Computed values

Within vdW-DF-cx, tetragonal TiPtAl5 (No. 123) is found to have an average DOS within approximately ±0.4 eV of the Fermi level of 0.488 states/eV per atom.
A (11-20) slab of hexagonal RbLuO2 (No. 194) (film 8.5 angstroms in thickness) was studied in r²SCAN+D3(BJ), where its γ_surf equals 1.24 J/m².
Within AM05, orthorhombic CoNiAuCuN (No. 47) is found to have an average DOS within approximately ±0.4 eV of the Fermi level of 0.768 states/eV per atom, a spin polarisation near the Fermi level of -43.62 % and a maximum site-projected spin moment of 1.148 μB.
A (11-20) slab of rhombohedral TiW6 (No. 148) (film 5.9 angstroms in thickness) was studied in DFT (r2SCAN), where its work function Φ equals 4.49 eV.
Within r²SCAN+rVV10, neutral rhenium on the molybdenum site in orthorhombic Mo2VReTe8 (No. 44) (24-atom cell, μi = μi(pure element)) (remark: doubtful) is found to have an E_f of 1.50 eV.
Cadmium on the silver site in rhombohedral AgNCO (No. 148) (8.33% Cd substitution) was studied in hybrid DFT (HSE06), where its cell length c equals 5.794 Å, its average nearest-neighbor distance at the 2-coordinate dopant site equals 2.473 Å and its relative change in volume per atom equals 2.024 %.
Al substituting for Cr in AlB2-type CrB2 (P6/mmm) (25% Al) was studied in PBEsol+DMFT, where its highest long-lived on-site d-electron moment in the paramagnetic (PM) phase equals 1.056 μB and its highest instantaneous on-site magnetic moment of the d electrons equals 2.147 μB.
A (100) slab of tetragonal HfNb2Si2 (No. 127) (film 10.2 angstroms in thickness) was studied in vdW-DF-C09 (remark: doubtful: it includes the strain energy of another functional's geometry), where its γ_surf equals 3.09 J/m².
Within DFT-PBEsol, a (001) slab of triclinic ordered Mg0.8Zn0.2In (No. 2) (film 13.5 angstroms in thickness) is found to have a work function Φ of 3.89 eV.
Mn4CoNi3 (Fmm2) was studied in MEAM (force field) (remark: not the ground state), where its isotropic shear modulus μ (Hill approximation) equals 59.74 GPa, its Hill-averaged Young's modulus equals 159.5 GPa, its highest phonon frequency at q = 0 for the cell used in the calculation equals 264.2 cm⁻¹, its MnCo–MnNi mixing energy (Pmma endmembers as reference) equals 0.336 meV/atom, its νH equals 0.335 and its polycrystalline P-wave velocity equals 5.457 km/s.
Within r²SCAN+SOC, tetragonal HfRuGa5 (No. 123) is found to have an average DOS within approximately ±0.4 eV of the Fermi level of 0.337 states/eV per atom.
Within DFT (LDA), a neutral potassium monovacancy (10-fold site) in orthorhombic K2P3 (No. 70) (40 atoms per supercell) (remark: doubtful: the moment doesn't fit the electron count, so bands are partly filled on this k-mesh) is found to have a calculated max. energy gap near EF of 0.809 eV and a calculated E_gap (HOMO-LUMO) of 0.000 eV.
Within DFT (r2SCAN), orthorhombic ordered BaSe0.25Te0.75 (No. 65) is found to have a cell parameter a of 9.851 Å, a b lattice parameter of 13.92 Å and a cell length c of 4.921 Å.
Within DFT-PBEsol, hexagonal Sc6NiPt3Cu6 (No. 174) is found to have an atomic volume of 16.4 Å³/atom.
rhombohedral Ti2PbN (No. 166) was studied in r²SCAN+rVV10, where its average DOS within approximately ±0.4 eV of the Fermi level equals 0.602 states/eV per atom.
Within DFT (r2SCAN), orthorhombic Co9PdB4P2 (No. 67) (middle dopant pair) is found to have a shortest Pd···Pd pair distance d_min of 3.810 Å.